First-principles data

Compound & Case & Functional & Remark & Result \\
\hline
pair of neutral Tl and Pb atoms in vacuum & lowest-energy state found, zero impact parameter, as a function of c.m. collision energy & scalar-relativistic ωB97M-V & not checked against measurements & minimum internuclear distance at a collision energy of 300 eV 1.082 Å; minimum internuclear distance at a collision energy of 1000 eV 0.819 Å; minimum internuclear distance at a collision energy of 3000 eV 0.611 Å \\
pair of neutral He and Cr atoms in vacuum & lowest-energy state found, zero impact parameter, as a function of c.m. collision energy & scalar-relativistic r2SCAN & not checked against measurements & minimum internuclear distance at a collision energy of 1000 eV 0.2158 Å; minimum internuclear distance at a collision energy of 3000 eV 0.1133 Å \\
pair of neutral Nb and Hg atoms in vacuum & lowest-energy state found, zero impact parameter, as a function of c.m. collision energy & scalar-relativistic CCSD(T) & not checked against measurements & minimum internuclear distance at a collision energy of 1 eV 2.286 Å; minimum internuclear distance at a collision energy of 3 eV 2.088 Å; minimum internuclear distance at a collision energy of 10 eV 1.813 Å; minimum internuclear distance at a collision energy of 30 eV 1.533 Å; minimum internuclear distance at a collision energy of 100 eV 1.229 Å; minimum internuclear distance at a collision energy of 300 eV 0.979 Å \\
pair of neutral As and Rb atoms in vacuum & lowest-energy state found, zero impact parameter, as a function of c.m. collision energy & scalar-relativistic MP2 & not checked against measurements & minimum internuclear distance at a collision energy of 1000 eV 0.616 Å; minimum internuclear distance at a collision energy of 3000 eV 0.4307 Å \\
pair of neutral S and Kr atoms in vacuum & lowest-energy state found, zero impact parameter, as a function of c.m. collision energy & scalar-relativistic ωB97M-V & not checked against measurements & minimum internuclear distance at a collision energy of 1 eV 2.174 Å; minimum internuclear distance at a collision energy of 3 eV 1.845 Å; minimum internuclear distance at a collision energy of 10 eV 1.572 Å; minimum internuclear distance at a collision energy of 30 eV 1.323 Å; minimum internuclear distance at a collision energy of 100 eV 1.040 Å; minimum internuclear distance at a collision energy of 300 eV 0.765 Å \\
pair of neutral Ni and Re atoms in vacuum & lowest-energy state found, zero impact parameter, as a function of c.m. collision energy & scalar-relativistic LDA & not checked against measurements; lacks spin-orbit coupling, which matters here & minimum internuclear distance at a collision energy of 1 eV 1.632 Å; minimum internuclear distance at a collision energy of 3 eV 1.575 Å; minimum internuclear distance at a collision energy of 10 eV 1.451 Å; minimum internuclear distance at a collision energy of 30 eV 1.277 Å; minimum internuclear distance at a collision energy of 100 eV 1.057 Å \\
pair of neutral V and Zn atoms in vacuum & lowest-energy state found, zero impact parameter, as a function of c.m. collision energy & scalar-relativistic ωB97M-V & not checked against measurements & minimum internuclear distance at a collision energy of 1000 eV 0.523 Å; minimum internuclear distance at a collision energy of 3000 eV 0.3647 Å \\
pair of neutral Ne and Rh atoms in vacuum & lowest-energy state found, zero impact parameter, as a function of c.m. collision energy & scalar-relativistic ωB97M-V & not checked against measurements & minimum internuclear distance at a collision energy of 1000 eV 0.4816 Å; minimum internuclear distance at a collision energy of 3000 eV 0.3154 Å \\
pair of neutral Si and Ca atoms in vacuum & lowest-energy state found, zero impact parameter, as a function of c.m. collision energy & scalar-relativistic PBE0 & not checked against measurements & minimum internuclear distance at a collision energy of 1 eV 2.023 Å; minimum internuclear distance at a collision energy of 3 eV 1.816 Å; minimum internuclear distance at a collision energy of 10 eV 1.499 Å; minimum internuclear distance at a collision energy of 30 eV 1.227 Å; minimum internuclear distance at a collision energy of 100 eV 0.948 Å; minimum internuclear distance at a collision energy of 300 eV 0.665 Å \\
pair of neutral Rb and Hf atoms in vacuum & lowest-energy state found, zero impact parameter, as a function of c.m. collision energy & scalar-relativistic CCSD(T) & not checked against measurements & minimum internuclear distance at a collision energy of 300 eV 0.932 Å; minimum internuclear distance at a collision energy of 1000 eV 0.685 Å; minimum internuclear distance at a collision energy of 3000 eV 0.507 Å \\
pair of neutral O and Zr atoms in vacuum & lowest-energy state found, zero impact parameter, as a function of c.m. collision energy & scalar-relativistic LDA & not checked against measurements & minimum internuclear distance at a collision energy of 1000 eV 0.4316 Å; minimum internuclear distance at a collision energy of 3000 eV 0.2813 Å \\
pair of neutral Ca and Sr atoms in vacuum & lowest-energy state found, zero impact parameter, as a function of c.m. collision energy & scalar-relativistic PBE0 & not checked against measurements & minimum internuclear distance at a collision energy of 1000 eV 0.555 Å; minimum internuclear distance at a collision energy of 3000 eV 0.3816 Å \\